Computed values

crystal	symmetry	system	theory	remark	τ_ideal (true shear stress, first peak) [GPa]
GaSb	F-43m	in shear on (001) along [110], other stresses relaxed	RPBE	the same calculation in r2SCAN missed its lab check	6.24